DFT results

When a surface In atom (bonded to 5 O; 1.5 Å below the adsorbate-free surface's top heavy atom) beside the adsorbed product of the step O-H* + GaEt3 → O-GaEt2* + C2H6 on bixbyite (Ia-3) In2O3 with a hydroxylated (111) face carrying bridging OH at an areal density of 3.4 nm⁻² (coverage 0.56 per nm²) is calculated with PBEsol ΔSCF on r²SCAN+rVV10 geometries (remark: its lab check passed, but had no case like this; the product may have lower forms), the In 3d5/2 CLS relative to the substrate component is 0.48 eV.
When an O atom (neighbours Ga at 1.86 Å (which has 4 O), Zn at 1.91 Å (4 O), In at 2.11 Å (5 O)) in amorphous 2:3:1 indium-gallium-zinc oxide (defect-free, quenched sample 7, 1 eV broadening, energy scale calibrated to ZnO's measured peak) is calculated with r²SCAN with a full core hole (remark: such values missed their lab check; a learned potential made the glass), the O K-edge absorption onset at a cross section of 0.25 Mb is 532.21 eV, the centroid energy of the O K-edge absorption spectrum between 528 and 548 eV is 538.68 eV, the oxygen K-edge absorption peak energy (1st of 3 peaks) is 534.5 eV, the photon energy of O K-edge absorption peak 2 of 3 is 537.0 eV and the E_peak (O K-edge absorption, peak 3 of 3) is 546.7 eV.
When near-surface diffusion of atomic S into the Rh(100) slab (1.7 S atoms/nm², from its most stable site on the surface to that 2.15 to 4.3 Å deep) is calculated with BEEF-vdW on rescaled rev-vdW-DF2 geometries (remark: not checked against measurements; the saddle leads to a state with a displaced host atom), the energy barrier for the entire pathway, neglecting zero-point vibrational energy is 4.45 eV.
When a C atom (in C8H25N4Zr; bonded to 3 H and N; one of 8 alike) of reacted Zr(NMe2)4 (turned into C8H25N4Zr (with H from the slab, on O)) on β-Si3N4 (0001) facet functionalized with OH at 6.0/nm² and NH at 6.0/nm² (coverage 0.67 per nm²) is calculated with HSE06 ΔSCF on r²SCAN+rVV10 geometries (remark: not checked against measurements; the surface is metastable, as it has a lower form; other products may be lower), the ΔBE C 1s vs. isolated Zr(NMe2)4 molecule (C bonded to 3 H and N, 8-atom average) is 0.13 eV.